Computed values

Calculations on SrCa3Zr4O12 (space group Pm, No. 6) with HSE06 hybrid DFT yield a median optical transition energy E_med of 10.06 eV.